{"compound": "InAuAs2", "space_group": "C2/m", "system": "(010) surface plane, thickness t = 5.5 Å", "method": "HISS", "computed band gap [eV]": 0.00}
{"compound": "Ca2YAg", "space_group": "P4mm", "method": "MACE-MPA-0 (machine-learned potential)", "lowest optical phonon at the zone centre (negative if imaginary) [cm⁻¹]": 81.02}